Simulation summary

Compound & Space group & System & Method & Remark & Isotropic ¹³C hyperfine coupling a [MHz] & Axial ¹³C hyperfine coupling b (A∥ = a + 2b) [MHz] & Net spin on the atom (in its Voronoi cell) [electrons] & Net s spin on the atom (in its PAW sphere) [electrons] & Net p spin on the atom (in its PAW sphere) [electrons] \\
\hline
diamond (C) & - & substitutional Pt (Pt_C), charge -2, spin 1, about C3v symmetry, nucleus: C with 4 C at 1.51 to 1.56 Å, 3.86 Å from the atom with the most spin, mean of 3 alike & HSE06 & the ground state is unsure & 7.49 & 0.66 & 0.009 & 0.002 & 0.006 \\
4H-SiC & P63mc & Mg-Al pair (Mg_Si–Al_Si), 4H polytype, charge 0, spin 3/2, on the hexagonal site of Si and the quasi-cubic site of Si, about Cs symmetry, nucleus: C with 3 Si at 1.86 Å and 1 Mg at 2.13 Å, 3.42 Å from the atom with the most spin, mean of 2 alike & HSE06 & - & 13.2 & 13.9 & 0.445 & 0.014 & 0.244 \\